formula; system; method; remark; result
baddeleyite-type hafnium dioxide; (N_O + V_O) complex, 3-fold Hf-coordinated O site (mean distance 2.08 Å) and 3-fold Hf-coordinated O site (mean distance 2.08 Å), total magnetic moment 0 μB for q = +3 and 1 μB for q = +2, metastable configuration for q = +3; r2SCAN; "one charge is never the lowest (negative U); the carrier changes its orbital on the way; one vibration describes it poorly; the host also self-traps holes; such barriers missed their lab check, and real ones can be far lower"; classical capture barrier from the configuration-coordinate curves (hole capture at charge +2) 0.60 eV
the reaction Al(CH3)3Cl* → Al(CH3)3* + Cl* on Rh(100); -; r2SCAN+rVV10//rev-vdW-DF2; "the same calculation in rev-vdW-DF2 missed its lab check; further bonds break past the saddle"; activation barrier from the adsorbed reactant 0.28 eV
reaction Al(CH3)3* → Al(CH3)2* + CH3* on Al/Sc-terminated Al3Sc(111) precovered with 2.5 Me-amd per nm²; 2.03 nm² cell, Me-amd: N,N'-dimethylacetamidinate; harmonic transition-state theory on optB88-vdW//rev-vdW-DF2; "the same calculation in rev-vdW-DF2 missed its lab check on clean surfaces' barriers; the barrier may be too high, as the path starts above the reactants' lowest state; the surface itself rearranges; the layer rearranges into a higher form than its reference, and a lower one may exist"; "log10 of the backward rate constant in s⁻¹ (300 °C, per site at unit coverages) 4.7; log10 of the reaction probability per collision from the gas (300 °C, if the layer doesn't block it) -2.3"
sapphire (aluminium oxide); point defect Mn_Al, charge +1, spin 3/2, about C3 symmetry, nucleus: Mn with 6 O at 1.87 to 1.92 Å, part of the defect and with the most spin; PBEsol on HSE06 geometries; "transition-metal guests' couplings missed their lab check; the orbital term is left out, and may be large"; "isotropic ⁵⁵Mn hyperfine coupling a -117 MHz; axial ⁵⁵Mn hyperfine coupling b (A∥ = a + 2b) 0.75 MHz"
rock-salt magnesium monoxide; (Li_Mg + Ti_Mg) complex, global-minimum configuration found for each charge state; r2SCAN; not checked against measurements; "transition level above valence band (+1/0) 3.05 eV; pressure coefficient of the transition level's height above the valence band (+1/0) 3 meV/GPa; pressure coefficient of the transition level's depth below the conduction band (+1/0) 58 meV/GPa"
gas-phase ligand exchange via proton transfer YCl3 + HN(CH3)2 → Y(N(CH3)2)Cl2 + HCl; -; collision-limit rate theory on CCSD(T)//ωB97X-D3(BJ); "the same calculation in ωB97M-V missed its lab check on rates; no saddle was found, and the real rate may be far lower; the pair may be trapped as a complex"; "log10 of an upper bound on the rate constant in cm³ molecule⁻¹ s⁻¹ (100 °C, high-pressure limit) -24.5; log10 of an upper bound on the rate constant in cm³ molecule⁻¹ s⁻¹ (200 °C, high-pressure limit) -21.5; log10 of an upper bound on the rate constant in cm³ molecule⁻¹ s⁻¹ (300 °C, high-pressure limit) -19.5; log10 of an upper bound on the rate constant in cm³ molecule⁻¹ s⁻¹ (400 °C, high-pressure limit) -18.1"
decomposition of Si2Cl6* to SiCl2SiCl3* + Cl* over Co/Si-terminated CoSi(100) in the presence of coadsorbed PF3 (3.4 nm⁻²); cell cross-section 1.17 nm^2; r2SCAN+rVV10//rev-vdW-DF2; "the same calculation in rev-vdW-DF2 missed its lab check on clean surfaces' barriers; the slab's lower magnetic state isn't used"; "activation barrier from the adsorbed reactant 0.16 eV; energy of the transition state relative to the gas-phase reactant -1.06 eV; energy of the transition state less that on the clean surface, both relative to the gas 0.59 eV"
amorphous SiO2 with 2.1 OSiMe3 and 2.1 OH groups per nm²; one impact of a neutral 50 eV Ar atom, incidence along the normal, impact parameter b = 1.55 Å to H at height 1.8 Å above the top and b = 1.67 Å to H at height 1.9 Å above the top, aimed 0.1 Å from the highest Si atom, slab at 0 K, at maximum projectile force; r2SCAN molecular dynamics; "the total energy wasn't well conserved; one trajectory, not a mean; a learned potential made the glass"; kinetic energy of the projectile 9.38 eV